DFT results

crystal & symmetry & system & method & result \\
\hline
Ca3PbF8 & Pm-3m & - & PBEsol & formation energy -3.5 eV/atom \\
Ba2CdIn & Fm-3m & - & LDA & formation energy -0.4 eV/atom \\
AlB₂N₃ & No. 36 & +1% isotropic strain within the (001) plane & PBEsol & energy relative to the unstrained cell 3.084 meV/atom; mean in-plane stress, positive in tension 7.035 GPa \\
NbW4RuC6 & P-6m2 & - & PET-OMat-S (machine-learned potential) & formation energy 0.0 eV/atom \\